Computed values

Q: What does PBEsol give for a 1 µm GaAs film with a doping density of 2 × 10^15 cm^-3?
A: The formation energy with respect to the binary compounds is 0.0 meV per atom.

Q: What does PBEsol give for InAs deformed to +1.25% strain?
A: The formation energy with respect to the binary compounds is 0.0 meV per atom.

Q: What does PBEsol give for 0.59 µm of AlIn3As4, doped to 1e15 cm⁻³?
A: The formation energy with respect to the binary compounds is 7.7 meV per atom.

Task: estimate the PBEsol result for a 2H-GaN film 20 microns thick doped at 2.8 x 10^16 cm^-3.
Answer: formation energy with respect to the binary compounds 0.0 meV per atom

Task: estimate the PBEsol result for a 0.5 µm AlGa2InAs4 film with a doping density of 1 × 10^15 cm^-3.
Answer: formation energy with respect to the binary compounds 16.7 meV per atom

Q: What does PBEsol give for a 5 um, 1e17 cm^-3 doped 2H-AlGaN2 layer?
A: The formation energy with respect to the binary compounds is 7.9 meV per atom.

Q: What does PBEsol give for a 0.7 µm Ga2AsP film with a doping density of 5 × 10^15 cm^-3?
A: The formation energy with respect to the binary compounds is 8.4 meV per atom.

Q: What does PBEsol give for a 10 µm thick 3C-SiC layer doped at 3.5 × 10¹⁵ cm⁻³?
A: The formation energy with respect to the binary compounds is 0.0 meV per atom.

Q: What does PBEsol give for 2e15 cm-3 doped 2H-BN of thickness 30 µm?
A: The formation energy with respect to the binary compounds is 16.4 meV per atom.

Task: estimate the PBEsol result for a 2H-AlN film 10 microns thick doped at 1 x 10^16 cm^-3.
Answer: formation energy with respect to the binary compounds 0.0 meV per atom

Q: What does PBEsol give for a cubic (3C) C drift region of thickness 20 µm and dopant density 4 × 10^15 cm^-3?
A: The formation energy with respect to the binary compounds is 0.0 meV per atom.

Task: estimate the PBEsol result for a 2H-AlGa3N4 film 10 microns thick doped at 1 x 10^16 cm^-3.
Answer: formation energy with respect to the binary compounds 4.1 meV per atom

Q: What does PBEsol give for 0.5-µm-thick InP doped at 3×10¹⁶ cm⁻³?
A: The formation energy with respect to the binary compounds is 0.0 meV per atom.

Q: What does PBEsol give for a 0.7 µm GaP film with a doping density of 5 × 10^15 cm^-3?
A: The formation energy with respect to the binary compounds is 0.0 meV per atom.

Task: estimate the PBEsol result for Ga3InSb4 deformed to +1.4% strain.
Answer: formation energy with respect to the binary compounds 13.3 meV per atom

Q: What does PBEsol give for a 1.15 µm AlGaP2 film with a doping density of 1 × 10^15 cm^-3?
A: The formation energy with respect to the binary compounds is 4.2 meV per atom.